Computed values

formula  symmetry  case  method  remark  Fermi contact hyperfine parameter a of ¹¹⁵In [MHz]  b(¹¹⁵In) (A∥ = a + 2b) [MHz]
c-indium sesquioxide  -  O-site N (NO), charge +2, spin 1/2, about C1 symmetry, nucleus: In with 5 O at 2.09 to 2.19 Å, 3.45 Å from the atom with the most spin  DD-PBE0 on HSE06 geometries  the isotropic part lacks core polarization  -15.9  0.97
baddeleyite-type hafnium dioxide  -  Hf-site Si next to Hf-site In (SiHf–InHf), charge 0, spin 1/2, about C1 symmetry, nucleus: In with 6 O at 2.09 to 2.32 Å, part of the defect, 2.95 Å from the atom with the most spin  DFT-HSE06  a lower, rearranged state exists; the isotropic part lacks core polarization  -12.1  1.04
ZB indium(III) phosphide  -  P monovacancy next to P-site N (VP–NP), charge 0, spin 1/2, about C1 symmetry, nucleus: In with 1 N at 2.23 Å and 3 P at 2.58 to 2.59 Å, 3.72 Å from the atom with the most spin  DFT-HSE06  this charge is never the stable one; the isotropic part lacks core polarization  179  8.49
alpha-germanium  -  In–vacancy pair (VGe–InGe), at the measured lattice, charge 0, spin 1/2, about C2h symmetry, nucleus: In with 6 Ge at 2.87 to 2.90 Å, part of the defect, 2.87 Å from the atom with the most spin  DD-PBE0 on HSE06 geometries  probably depends on the cell's size; sensitive to the k-mesh; the isotropic part lacks core polarization  -10.1  -2.46
C  Fd-3m  In on C's site, charge +1, spin 1, about C3v symmetry, nucleus: In with 12 C at 1.88 to 2.59 Å, part of the defect, 1.93 Å from the atom with the most spin  DFT-HSE06  the isotropic part lacks core polarization  -408  -78.9